Task: estimate the DFT-r2SCAN result for orthorhombic ScAsS₃ (Pnma).
Answer: net spin moment 0.00 μB per atom

Task: estimate the DFT-PBEsol result for hexagonal NbC₈ (P6/mmm) (remark: the magnetic order is undecided).
Answer: net spin moment 0.00 μB per atom

Task: estimate the r2SCAN+U result for monoclinic KNaMo₂O₄ (C2/m).
Answer: net spin moment 0.00 μB per atom

Q: What does DFT-r2SCAN give for tetragonal HfTaAl₆ (I4mm)?
A: The net spin moment is 0.00 μB per atom.

Task: estimate the DFT-r2SCAN result for Mg2VIr3 (P4/mmm) (remark: the magnetic order is undecided).
Answer: net spin moment 0.00 μB per atom

Task: estimate the r2SCAN+U result for monoclinic NpWO₆ (Pc).
Answer: net spin moment 0.00 μB per atom

Task: estimate the revTPSS result for rhombohedral GaAl₄ (R3̄m).
Answer: net spin moment 0.00 μB per atom

Task: estimate the DFT-r2SCAN result for TiWC2 (P63/mmc).
Answer: net spin moment 0.00 μB per atom

Task: estimate the HSE06+D3 result for PbBi2Se4 (R-3m).
Answer: net spin moment 0.00 μB per atom

Q: What does r2SCAN+rVV10 give for Hf4Be2GeSiTe2 (Imm2)?
A: The net spin moment is 0.00 μB per atom.

Task: estimate the r2SCANh result for orthorhombic Li₂ZnTiO₄ (Pmn2₁).
Answer: net spin moment 0.00 μB per atom

Q: What does DFT-HSE06 give for monoclinic Cu₄B₄TeSe₇ (P2)?
A: The net spin moment is 0.00 μB per atom.

Task: estimate the DFT-r2SCAN result for Cs3KHf2O6 (P21/m).
Answer: net spin moment 0.00 μB per atom

Q: What does DFT-r2SCAN give for monoclinic Ca₂ScTaO₆ (P2₁/m)?
A: The net spin moment is 0.00 μB per atom.

Task: estimate the DFT-r2SCAN result for orthorhombic Ca₆MgNiPt (Immm).
Answer: net spin moment 0.00 μB per atom

Task: estimate the DFT-r2SCAN result for HfCu3 (Pmmn).
Answer: net spin moment 0.00 μB per atom